DFT results

MnMoZr (Cmcm), (021) surface by r²SCAN => electron work function 3.85 eV
Ta8Ti7LaC16 (P-1), (132) surface by r²SCAN => electron work function 3.34 eV
Cu7Ge (P21/m), (001) surface by r²SCAN => electron work function 4.72 eV
Pd2YSi (Pnma), (301) surface by r²SCAN => electron work function 4.03 eV
Nb5Si3B (P63/mcm), (10-12) surface by r²SCAN => electron work function 4.21 eV
Ta5Si3N (P63/mcm), (21-32) surface by GGA-PBEsol => electron work function 4.28 eV
δ′-dititanium nitride, (101) surface by r²SCAN => electron work function 2.85 eV
Al2AuTm (Cmcm), (041) surface by r²SCAN => electron work function 3.90 eV